Calculated properties

formula & symmetry & experiment & theory & remark & E$_{form}$ [eV/atom] \\
\hline
GeIn3SbS7 & P3m1 & - & rVV10 & - & -0.54 \\
GeHf$_4$O$_{16}$SiSn$_2$ & P$\bar{4}$m2 & - & GGA-PBEsol & - & -2.72 \\
Al$_3$B$_3$N$_4$P$_2$ & Amm2 & - & PBE+D3(BJ) & - & -0.24 \\
MoSe$_8$TaTi$_2$ & Pmm2 & - & GGA-PBEsol & doubtful: it includes the strain energy of another functional's geometry & -0.88 \\
Al$_3$As$_5$In$_2$ & R3m & - & SevenNet-0 (machine-learned potential) & - & -0.37 \\
stishovite (silicon dioxide) & P4$_2$/mnm & formation enthalpy -874.4 kJ/mol (stishovite, 298 K) & LDA & - & -3.16 \\
C$_2$GeSi & R3m & - & GGA-PBEsol & - & 0.08 \\
chromium diselenide (CrSe$_2$) & Fd$\bar{3}$m & - & MACE-MPA-0 (machine-learned potential) & doubtful: it includes the strain energy of another functional's geometry & -0.43 \\
Li2CaSiO4 & P-3m1 & - & LDA & - & -2.55 \\
Ru3Co2Al5 & C2/m & - & GGA-PBE & - & -0.64 \\
Ge$_3$N$_8$Si$_2$Sn & Pm & - & PET-OMAD-S (machine-learned potential) & - & -0.43 \\
bismuth antimonide (BiSb) & Fm$\bar{3}$m & - & PET-OMat-S (machine-learned potential) & - & 0.06 \\
Mo$_2$Se$_8$TiW & Pm & - & PET-MAD-S 1.6 (machine-learned potential) & doubtful: it includes the strain energy of another functional's geometry & -0.71 \\
TaSiAs & P4/nmm & - & MACE-MPA-0 (machine-learned potential) & - & -0.52 \\
Mg$_6$SSe$_5$ & P3m1 & - & GGA-PBE & - & -1.28 \\
AuS$_2$Sb & R$\bar{3}$m & - & PET-OMAD-S (machine-learned potential) & - & -0.06 \\